| crystal | case | functional | remark | product-state energy relative to the isolated neutral passivated site and a hole at the top of the Si valence band [eV] |
|---|---|---|---|---|
| •Si≡Si3 defect near the SiO2/Si(001) interface | 0.7 Å into the Si from interface 2, total charge +1, reaction: Si-H → bare Si + H in a nearby bond | DFT (r2SCAN) | one path at one site in one model; the products have a lower arrangement; the same calculation in HSE06 missed its lab check | 1.99 |